Calculated properties

Compound  System  Method  Remark  Result
amorphous In-Ga oxide (In:Ga = 1:5)  Ga atom (bonded to 4 O; to 5 O without the defect; 2.48 Å from the defect) at interstitial H (charge -1; as H on metal; nearest metals Ga at 1.5 Å, Ga at 2.5 Å, In at 2.5 Å, Ga at 3.0 Å and Ga at 3.2 Å)  r2SCAN  such values missed their lab check; a learned potential made the glass; usually not the lowest form at this charge; includes a lasting rearrangement of the glass  ⁷¹Ga quadrupole coupling C_Q (eQV_zz/h) 15.9 MHz; EFG asymmetry parameter η 0.64
InGaZnO4 quenched into the amorphous state at 3 K ps⁻¹  Ga atom (bonded to 4 O; 3.03 Å from the defect) (the higher in coupling of 2 such) at an O vacancy (charge +2; the missing O was bonded to 1 In, 1 Ga and 1 Zn; nearest metals Zn at 2.3 Å, Zn at 2.8 Å, Ga at 3.0 Å, Ga at 3.0 Å and In at 3.2 Å)  HSE06 on r²SCAN geometries  such values missed their lab check; a learned potential made the glass  ⁷¹Ga quadrupole coupling C_Q (eQV_zz/h) 25.3 MHz
amorphous Ga-Zn-O with Ga:Zn = 5:1  Ga atom (bonded to 4 O; 3.75 Å from the defect) at an O vacancy holding one H (charge -1; as H on metal; the missing O was bonded to 3 Ga; nearest metals Ga at 1.3 Å, Ga at 2.0 Å, Ga at 2.4 Å, Ga at 3.0 Å and Ga at 3.5 Å)  LAK on r²SCAN geometries  such values missed their lab check; a learned potential made the glass; metals trap two of the electrons, and in HSE06 such forms are almost never as stable as charge +1  ⁷¹Ga quadrupole coupling C_Q (eQV_zz/h) -8.5 MHz
amorphous In-Ga-Zn oxide (In:Ga:Zn = 1:3:2)  Ga atom (bonded to 4 O; 2.91 Å from the defect) at an O vacancy holding one H (charge -1; as H on metal; the missing O was bonded to 1 In, 1 Ga and 2 Zn; nearest metals Ga at 1.5 Å, Zn at 1.9 Å, Zn at 2.6 Å, In at 2.7 Å and Ga at 3.6 Å)  r2SCAN  such values missed their lab check; a learned potential made the glass; it may ionize in a larger cell; metals trap two of the electrons, and in HSE06 such forms are almost never as stable as charge +1  ⁷¹Ga quadrupole coupling C_Q (eQV_zz/h) 15.2 MHz; EFG asymmetry parameter η 0.45
amorphous phase of In-Ga-Zn-O with 4:2:3 cation stoichiometry  Ga atom (with a share of the trapped electrons; neighbours O at 1.85, 1.96 and 1.98 Å; nearest metal Zn at 2.46 Å; 2.91 Å from the defect) at an O vacancy holding one H (charge -1; as H on metal; the missing O was bonded to 2 In and 1 Ga; nearest metals In at 1.9 Å, In at 2.1 Å, Ga at 2.9 Å, In at 3.1 Å and Ga at 3.2 Å)  HSE06 on r²SCAN geometries  such values missed their lab check; a learned potential made the glass; it may ionize in a larger cell; metals trap two of the electrons, and in HSE06 such forms are almost never as stable as charge +1; includes a lasting rearrangement of the glass  ⁷¹Ga quadrupole coupling C_Q (eQV_zz/h) 29.2 MHz; EFG asymmetry parameter η 0.64
amorphous Ga2O3 (a-Ga2O3)  Ga atom (bonded to 4 O at 1.82 to 1.91 Å), no defects, quench #1  r²SCAN with semicore states  such values missed their lab check; a learned potential made the glass  ⁷¹Ga quadrupole coupling C_Q (eQV_zz/h) 15.0 MHz
amorphous In-Ga-O with In:Ga = 1:1  Ga atom (bonded to 4 O; 2.35 Å from the defect) at interstitial H (charge -1; as a hydroxyl; nearest metals Ga at 2.4 Å, Ga at 2.5 Å, In at 2.7 Å, In at 2.7 Å and Ga at 2.7 Å)  r2SCAN  such values missed their lab check; a learned potential made the glass; metals trap two of the electrons, and in HSE06 such forms are almost never as stable as charge +1; includes a lasting rearrangement of the glass  ⁷¹Ga quadrupole coupling C_Q (eQV_zz/h) 26.4 MHz; EFG asymmetry parameter η 0.79
amorphous Ga-Zn-O with Ga:Zn = 1:1  Ga atom (bonded to 4 O; 3.09 Å from the defect) at an O vacancy holding one H (charge -1; as H on metal; the missing O was bonded to 2 Ga and 2 Zn; nearest metals Ga at 1.3 Å, Zn at 1.8 Å, Zn at 2.1 Å, Zn at 3.2 Å and Zn at 3.4 Å)  LAK on r²SCAN geometries  such values missed their lab check; a learned potential made the glass; metals trap two of the electrons, and in HSE06 such forms are almost never as stable as charge +1  ⁷¹Ga quadrupole coupling C_Q (eQV_zz/h) -13.8 MHz
amorphous In-Ga-Zn oxide (In:Ga:Zn = 1:2:1)  Ga atom (bonded to 4 O; 2.69 Å from the defect) at interstitial H (charge +1; as a hydroxyl; nearest metals Ga at 2.4 Å, Ga at 2.4 Å, Zn at 2.4 Å, Ga at 2.7 Å and Zn at 2.9 Å)  r2SCAN  such values missed their lab check; a learned potential made the glass  ⁷¹Ga quadrupole coupling C_Q (eQV_zz/h) -7.0 MHz; EFG asymmetry parameter η 0.81
amorphous phase of In-Ga-Zn-O with 10:1:1 cation stoichiometry  Ga atom (bonded to 4 O; to 5 O without the defect; 2.22 Å from the defect) at an O vacancy (charge 0; the missing O was bonded to 2 In and 1 Ga; nearest metals In at 1.7 Å, In at 1.8 Å, Ga at 2.2 Å, In at 3.6 Å and Zn at 3.8 Å)  LAK on r²SCAN geometries  such values missed their lab check; a learned potential made the glass; it may ionize in a larger cell  ⁷¹Ga quadrupole coupling C_Q (eQV_zz/h) 15.7 MHz
amorphous In-Ga-Zn oxide (In:Ga:Zn = 2:3:1)  Ga atom (bonded to 4 O; 3.87 Å from the defect) at an O vacancy holding two H (charge 0; as two H on metals; the missing O was bonded to 2 In, 1 Ga and 1 Zn; nearest metals In at 1.8 Å, Ga at 2.1 Å, Zn at 2.4 Å, In at 2.4 Å and In at 3.4 Å)  LAK on r²SCAN geometries  such values missed their lab check; a learned potential made the glass  ⁷¹Ga quadrupole coupling C_Q (eQV_zz/h) -15.1 MHz